{"compound": "AuCs2SbCl6", "space_group": "P4/mmm, No. 123", "method": "DFT (r2SCAN)", "formation energy per atom [eV per atom]": -1.35}
{"compound": "NbSiC2", "space_group": "P3m1, No. 156", "method": "DFT (PBEsol)", "crystallographic density Dx [g/cm³]": 4.969, "mean nearest-neighbor separation [angstrom]": 1.958, "lattice parameter along the a axis [angstrom]": 3.189, "unit-cell parameter c [angstrom]": 16.51, "Nb-site bond length averaged over the 4 nearest neighbours [angstrom]": 2.068}
{"compound": "ordered BaZr0.5Ti0.5O3", "space_group": "P4/mmm, No. 123", "method": "DFT (PBE)", "electron band mass [m0]": 0.65}
{"compound": "ordered Mg0.25Cd0.25Zn0.5O", "space_group": "P3m1, No. 156", "system": "biaxially strained by +2% in the (11-20) plane, cell otherwise fixed", "method": "DFT (PBE)", "electron band mass [m0]": 0.17}
{"compound": "Al3TiC3", "space_group": "P63/mmc, No. 194", "method": "MACE-MPA-0 (machine-learned potential)", "volume per atom [Å³/atom]": 11.1}
{"compound": "3R-CaGe2", "space_group": "R-3m", "method": "MACE-MPA-0 (machine-learned potential)", "volume per atom [Å³/atom]": 24.0}
{"compound": "ScKNa2F6", "space_group": "Fm-3m, No. 225", "method": "DFT (PBE)", "calculated E_gap [eV]": 5.06}
{"compound": "FeCo3", "space_group": "C2/m, No. 12", "method": "DFT (PBEsol)", "volume per atom [Å³/atom]": 10.6}